Calculated properties

## a single Mn adatom on monolayer WS2 under 1.5% of biaxial tension
r2SCAN+rVV10 results
remark: functionals disagree on its spin
nearest-neighbour distance to S at the saddle point for the most facile hop: 2.57 angstrom
adatom height at the transition state of the easiest hop, relative to the clean surface's outermost atom: 2.03 angstrom
q_Bader at the saddle point of the easiest hop: 0.61 e
abs(μ_spin) on the adatom (Hirshfeld, easiest-hop saddle): 5.30 Bohr magnetons